{"formula": "pristine Ru(0001)", "case": "C atom (bonded to H, 2 C and Hf, and to Ru of the surface) of intact adsorbed HfCp2Cl2, surface coverage 0.99 nm⁻²", "xc": "r2SCAN on r2SCAN+rVV10 geometries", "remark": "at best metastable, as a reacted form is lower", "ground-state Bader charge of C [e]": -0.37, "atoms-in-molecules (AIM) charge on C with the core vacancy present and its charge counted [e]": -1.29, "Bader electron gain ΔN of the adsorbate in response to core ionization (overestimates the transferred charge)": 0.68}
{"formula": "alpha-quartz SiO2", "sg": "P3221", "case": "C on O's site next to N on O's site, charge +1, atom: C with 1 N at 1.33 Å and 2 Si at 1.94 to 1.96 Å, part of the defect", "xc": "DFT-r2SCAN", "ground-state Bader charge of C [e]": -0.46}
{"formula": "amorphous Al2O3 with 7.2 OH per nm²", "case": "C atom (bonded to 3 H and Si; one of 3 alike) of intact adsorbed SiMe3(OMe), coverage 0.90 per nm²", "xc": "r2SCAN on r2SCAN+rVV10 geometries", "remark": "one small patch, and a learned potential made the glass; the surface is metastable, as it has a lower form", "ground-state Bader charge of C [e]": -0.73, "atoms-in-molecules (AIM) charge on C with the core vacancy present and its charge counted [e]": -1.42, "Bader electron gain ΔN of the adsorbate in response to core ionization (overestimates the transferred charge)": 0.07, "difference between the highest and lowest initial-state C 1s shifts of like atoms [eV]": 0.31}
{"formula": "pristine Pt(111)", "case": "C atom (in C5MoO5; bonded to O and Mo; one of 2 alike) of the adsorbed product of the step Mo(CO)6 → Mo(CO)5* + CO*, surface coverage 0.94 nm⁻²", "xc": "r2SCAN on r2SCAN+rVV10 geometries", "remark": "the program warned about the relaxation's electronic state; the product may have lower forms", "ground-state Bader charge of C [e]": 0.92, "atoms-in-molecules (AIM) charge on C with the core vacancy present and its charge counted [e]": 0.29, "Bader electron gain ΔN of the adsorbate in response to core ionization (overestimates the transferred charge)": 0.93, "difference between the highest and lowest initial-state C 1s shifts of like atoms [eV]": 0.31}